Computed values

Task: estimate the r2SCAN+rVV10//rev-vdW-DF2 result for cyclopentadienyl on the Rh(211) surface (1.78 nm² surface supercell) (remark: not checked against measurements; the slab's lower magnetic state isn't used).
Answer: mean formation energy per adsorbate (0.6 per nm², against CH4(g) and H2(g)) 3.97 eV, mean formation energy per adsorbate (1.1 per nm², against CH4(g) and H2(g)) 3.99 eV, mean formation energy per adsorbate (1.7 per nm², against CH4(g) and H2(g)) 4.06 eV, mean formation energy per adsorbate (2.2 per nm², against CH4(g) and H2(g)) 4.09 eV, mean formation energy per adsorbate (2.8 per nm², against CH4(g) and H2(g)) 4.36 eV and mean formation energy per adsorbate (3.4 per nm², against CH4(g) and H2(g)) 4.52 eV

Q: What does r2SCAN+rVV10//rev-vdW-DF2 give for an adlayer of iPr-amd on Al/Ni-terminated NiAl(110) (1.64 nm² cell, iPr-amd: N,N'-diisopropylacetamidinate) (remark: not checked against measurements; a forced packing, past saturation)?
A: The mean formation energy per adsorbate (2.4 per nm², against CH4(g), NH3(g) and H2(g)) is 7.42 eV.

Q: What does r2SCAN+rVV10//rev-vdW-DF2 give for F overlayer of adatoms on Si-terminated Mo₅Si₃(110) (1.01 nm² surface supercell) (remark: not checked against measurements; the surface itself rearranges; may be far too high, as forms that rebuild the surface were set aside)?
A: The mean formation energy per adsorbate (16.9 per nm², against F2(g)) is -3.72 eV.

Task: estimate the optB88-vdW//rev-vdW-DF2 result for N adatom layer on the (111) face of nickel (0.85 nm² surface supercell) (remark: not checked against measurements; the surface itself rearranges; at best metastable in rev-vdW-DF2).
Answer: mean formation energy per adsorbate (14.2 per nm², against N2(g)) 0.39 eV

Q: What does rev-vdW-DF2 give for an adsorbate layer of SiH on NiSi₂(111) with Si termination (1.15 nm² surface supercell) (remark: not checked against measurements; lies above a mixture of thinner and denser layers in rev-vdW-DF2)?
A: The mean formation energy per adsorbate (3.5 per nm², against SiH4(g) and H2(g)) is -0.43 eV.

Q: What does optB88-vdW//rev-vdW-DF2 give for an atomic F adlayer on N-terminated ε-TaN(101̄1) (1.12 nm² surface supercell) (remark: not checked against measurements; the surface itself rearranges; at best metastable in rev-vdW-DF2; lies above a mixture of thinner and denser layers in rev-vdW-DF2)?
A: The mean formation energy per adsorbate (16.1 per nm², against F2(g)) is -4.00 eV.

Q: What does r2SCAN+rVV10//rev-vdW-DF2 give for an adlayer of atomic Si on Si-terminated MnP-type RhSi(011) (axes b < a < c) (1.58 nm² surface supercell) (remark: not checked against measurements; lies above a mixture of thinner and denser layers in rev-vdW-DF2)?
A: The mean formation energy per adsorbate (5.1 per nm², against SiH4(g) and H2(g)) is -0.24 eV.

Task: estimate the r2SCAN+rVV10//rev-vdW-DF2 result for OH adlayer on Si-terminated C54-TiSi₂(111) (1.36 nm² surface supercell) (remark: not checked against measurements; the surface itself rearranges; may be far too high, as forms that rebuild the surface were set aside).
Answer: mean formation energy per adsorbate (8.8 per nm², against H2O(g) and H2(g)) -1.20 eV, mean formation energy per adsorbate (11.0 per nm², against H2O(g) and H2(g)) -1.17 eV and mean formation energy per adsorbate (13.2 per nm², against H2O(g) and H2(g)) -1.16 eV